First-principles data

Formula & Symmetry & Theory & Néel temperature used in the spin-dynamics simulation [K] & Frequency at the top of the magnon spectrum at 300 K [THz] & Linewidth of the highest-frequency magnons at 300 K [THz] \\
\hline
LiMnAs & P4/nmm & UppASD on a fit to orders in HSE06 & 850 & 39.0 & 1.8 \\